1. gaseous Ir(allyl)(CO)3, name: (allyl)tricarbonyliridium: ωB97M-V//ωB97X-D3(BJ) contribution of carbon 2p atomic orbitals to the molecular orbital holding the excess electron in the rearranged anion 63 %, contribution of oxygen 2p atomic orbitals to the molecular orbital holding the excess electron in the rearranged anion 23 %, excess-electron orbital weight outside the occupied shells of the isolated atoms (rearranged anion) 10 %, RMS orbital radius r_rms of the additional electron in the rearranged negative ion 2.4 angstrom
2. gaseous BCl3(thf), name: trichloro(tetrahydrofuran)boron: ωB97M-V//ωB97X-D3(BJ) contribution of carbon 2p atomic orbitals to the molecular orbital holding the excess electron in the rearranged anion 86 %, contribution of hydrogen 1s atomic orbitals to the molecular orbital holding the excess electron in the rearranged anion 5 %, contribution of oxygen 2p atomic orbitals to the molecular orbital holding the excess electron in the rearranged anion 5 %, RMS orbital radius r_rms of the additional electron in the rearranged negative ion 1.7 angstrom